## amorphous indium zinc oxide (In:Zn = 1:2 in atomic ratio) with interstitial hydrogen, Δμ = 0 relative to ½H2, EF = CBM, sample 7 with 156 atoms
HSE06 hybrid DFT results
remark: a learned potential made the glass; not checked against measurements
E_form at the most stable site (q = -1, hydride only for q = -1): 0.81 eV

## interstitial H in amorphous InGaZnO4 (cooling rate of 270 × 10¹² K/s), Δμ = 0 relative to ½H2, EF = CBM, sample 3 with 168 atoms
r2SCAN meta-GGA results
remark: a learned potential made the glass; not checked against measurements; the trap may ionise in a larger cell; includes a lasting rearrangement of the glass
formation energy of a hydroxyl with two nearby trapped electrons at the most stable site in charge state -1: 0.28 eV

## interstitial H in amorphous In-Ga-Zn oxide (In:Ga:Zn = 4:2:3), mean over samples, Fermi level at the conduction band minimum, against ½H2
HSE06 (relaxed in HSE06) results
remark: a learned potential made the glass; not checked against measurements
E_form (q = +1, most stable site): -1.29 eV
E_form at the most stable site (q = -1, hydride only for q = -1): 0.56 eV

## interstitial H in amorphous In-Ga-Zn oxide (In:Ga:Zn = 1:2:1), 171-atom sample no. 1, Fermi level at the conduction band minimum, against ½H2
HSE06 hybrid DFT results
remark: a learned potential made the glass; not checked against measurements
E_form (q = +1, most stable site): -0.83 eV
E_form at the most stable site (q = -1, hydride only for q = -1): 0.44 eV

## amorphous indium zinc oxide (In:Zn = 1:1 in atomic ratio) with interstitial hydrogen, Δμ = 0 relative to ½H2, EF = CBM, sample 6 with 162 atoms
r2SCAN meta-GGA results
remark: a learned potential made the glass; not checked against measurements; the trap may ionise in a larger cell
formation energy of a hydroxyl with two nearby trapped electrons at the most stable site in charge state -1: 0.19 eV

## an O vacancy in amorphous Ga-Zn oxide (Ga:Zn = 1:1), 162-atom sample no. 5, Fermi level at the conduction band minimum, against ½O2
DD-PBE0 results
remark: a learned potential made the glass; not checked against measurements; corrected for the glass's own relaxation
E_form (q = +2, most stable site): 4.49 eV
E_form (q = 0, most stable site): 3.05 eV

## a-In-Ga-Zn-O (In:Ga:Zn = 2:1:2) containing an H_i defect, Δμ = 0 relative to ½H2, EF = CBM, sample 7 with 161 atoms
DD-PBE0 results
remark: a learned potential made the glass; not checked against measurements; includes a lasting rearrangement of the glass
formation energy of a hydroxyl with two nearby trapped electrons at the most stable site in charge state -1: -0.57 eV

## O-site vacancy in amorphous quaternary In–Ga–Zn–O, In:Ga:Zn = 2:1:3, Δμ = 0 relative to ½O2, EF = CBM, sample 4 with 162 atoms
HSE06 hybrid DFT results
remark: a learned potential made the glass; not checked against measurements; corrected for the glass's own relaxation
E_form (q = +2, most stable site): 1.34 eV

## amorphous indium zinc oxide (In:Zn = 2:1 in atomic ratio) with interstitial hydrogen, Δμ = 0 relative to ½H2, EF = CBM, sample 2 with 168 atoms
HSE06 hybrid DFT results
remark: a learned potential made the glass; not checked against measurements
E_form (q = +1, most stable site): -1.67 eV
E_form at the most stable site (q = -1, hydride only for q = -1): 0.93 eV

## amorphous indium zinc oxide (In:Zn = 5:1 in atomic ratio) with interstitial hydrogen, Δμ = 0 relative to ½H2, EF = CBM, sample 2 with 174 atoms
HSE06 hybrid DFT results
remark: a learned potential made the glass; not checked against measurements
E_form (q = +1, most stable site): -1.62 eV
E_form at the most stable site (q = -1, hydride only for q = -1): 1.25 eV
formation energy of a hydroxyl with two nearby trapped electrons at the most stable site in charge state -1: 0.49 eV

## O-site vacancy in amorphous quaternary In–Ga–Zn–O, In:Ga:Zn = 1:4:1, Δμ = 0 relative to ½O2, EF = CBM, sample 6 with 174 atoms
DD-PBE0 results
remark: a learned potential made the glass; not checked against measurements
E_form (q = +2, most stable site): 4.36 eV
E_form (q = 0, most stable site): 2.74 eV

## a-In-Ga-Zn-O (In:Ga:Zn = 5:1:6) containing an H_i defect, Δμ = 0 relative to ½H2, EF = CBM, sample 6 with 162 atoms
HISS results
remark: a learned potential made the glass; not checked against measurements; includes a lasting rearrangement of the glass
formation energy of a hydroxyl with two nearby trapped electrons at the most stable site in charge state -1: 0.20 eV

## a-In-Ga-Zn-O (In:Ga:Zn = 2:3:1) containing an H_i defect, Δμ = 0 relative to ½H2, EF = CBM, sample 6 with 174 atoms
DD-PBE0 results
remark: a learned potential made the glass; not checked against measurements; includes a lasting rearrangement of the glass
formation energy of a hydroxyl with two nearby trapped electrons at the most stable site in charge state -1: -1.03 eV

## V_O defect in amorphous In-Ga oxide, In/Ga = 1/2, Δμ = 0 relative to ½O2, EF = CBM, sample 4 with 180 atoms
r2SCAN meta-GGA results
remark: a learned potential made the glass; not checked against measurements
E_form (q = 0, most stable site): 2.97 eV

## amorphous gallium zinc oxide (Ga:Zn = 1:2 in atomic ratio) with interstitial hydrogen, Δμ = 0 relative to ½H2, EF = CBM, sample 4 with 156 atoms
HSE06 hybrid DFT results
remark: a learned potential made the glass; not checked against measurements
E_form (q = +1, most stable site): -0.74 eV
E_form at the most stable site (q = -1, hydride only for q = -1): 0.24 eV
formation energy of a hydroxyl with two nearby trapped electrons at the most stable site in charge state -1: 0.30 eV

## an O vacancy in amorphous In-Ga-Zn oxide (In:Ga:Zn = 4:1:1), 174-atom sample no. 4, Fermi level at the conduction band minimum, against ½O2
HSE06 (relaxed in HSE06) results
remark: a learned potential made the glass; not checked against measurements; corrected for the glass's own relaxation
E_form (q = +2, most stable site): 1.01 eV